GFN1-xTB (tight binding) predicts that In3AlGaP5 (C2221) has a volume of 24.4 Å³ per atom.
PET-MAD-S 1.6 (machine-learned potential) predicts that AlAg₂ (C2/c) has a volume of 16.4 Å³ per atom.